DFT results

| formula | space group | functional | remark | average electron effective mass [m₀] |
|---|---|---|---|---|
| vacancy-ordered double perovskite Rb2TeBr6 | Fm-3m | rSCAN | - | 0.41 |
| Cs2TeCl4Br2 | No. 139 | r²SCAN | - | 0.59 |
| CuBiZrS4 | Imma | r²SCAN | - | 0.35 |
| YGe2NbO8 | No. 119 | v2-sregTM | - | 2.10 |
| MgPb2Sn3Te6 | No. 12 | r²SCAN | - | 0.21 |
| ScLuO3 | No. 187 | r²SCAN | - | 0.47 |
| GaAl2NP2 | No. 8 | revTPSS | - | 0.35 |
| LuIrF6 | R-3 | PBEsol+U | doubtful | 1.33 |